[PBEsol on r2SCAN geometries] Mo3Si in Pm-3n, dissolved Re, rich limits set by the pure elements or spontaneous vacancies, ignoring other compounds (remark: the same calculation in r2SCAN missed its lab check): activation energy for Mo-vacancy-mediated diffusion at equilibrium under Mo-rich conditions, referenced to the most stable site = 5.21 eV, activation energy for Mo-vacancy-mediated diffusion at equilibrium under Si-rich conditions, referenced to the most stable site = 4.72 eV